Ni₂HgSi (space group P4/mmm), at p = 16 GPa
functional: PET-OMat-S (machine-learned potential)
remark: without LO-TO splitting
highest zone-center phonon frequency: 362 cm-1

InGa₃Se₃S (space group P3m1), at p = 2 GPa
functional: PBE+D3(BJ)
remark: without LO-TO splitting
highest zone-center phonon frequency: 324 cm-1

CoAgC₂ (space group Amm2)
functional: MACE-MPA-0 (machine-learned potential)
remark: without LO-TO splitting
highest zone-center phonon frequency: 823 cm-1

PbSiGe2 (space group P3m1)
functional: LDA
remark: without LO-TO splitting
highest zone-center phonon frequency: 367 cm-1